Computed values

LDA run on polar orthorhombic ZrO2 (space group 29) with cation-site La at 6.25% and compensating O vacancies on 1.56% of the O sublattice, (001) film at +1% biaxial strain, one quasi-random Zr30La2O63 cell, uniform polarization reversal through the tetragonal structure (remark: not checked against measurements; the tetragonal structure is distorted) finished: barrier height for polarization switching = 39.2 meV per formula unit, relative energy of the reversed state (initial state = 0, dopants not redistributed) = 33.2 meV per formula unit, half of the polarisation reversal 2P_s along the c-axis = 44.1 μC/cm²
r2SCAN run on polar orthorhombic (Pca21) ZrO2 with La on 9.38% of the cation sites and V on 9.38% of the cation sites, stress-free, one quasi-random Zr26La3V3O64 cell, uniform polarization reversal with oxygen crossing the cation planes, through Pbcm (remark: not checked against measurements; the polar phase is strongly distorted) finished: barrier height for polarization switching = 115.0 meV per formula unit, relative energy of the reversed state (initial state = 0, dopants not redistributed) = 18.2 meV per formula unit, half of the polarisation reversal 2P_s along the c-axis = 86.6 μC/cm²
HSE06 on r2SCAN+rVV10 geometries run on polar Pca2₁ phase of ZrO2 with 6.25 cat.% Ce, (111) film at +1% biaxial strain, one quasi-random Zr30Ce2O64 cell, uniform polarization reversal with oxygen crossing the cation planes, through Pbcm (remark: not checked against measurements) finished: barrier height for polarization switching = 171.1 meV per formula unit
r2SCAN+rVV10 run on polar orthorhombic ZrO2 (space group Pca2₁), (101) film at -3% biaxial strain, uniform polarization reversal with the polar and spacer layers swapping roles (remark: not checked against measurements) finished: barrier height for polarization switching = 29.1 meV per formula unit, half of the polarisation reversal 2P_s along the c-axis = 60.7 μC/cm², OOP spontaneous polarization = 45.0 μC/cm²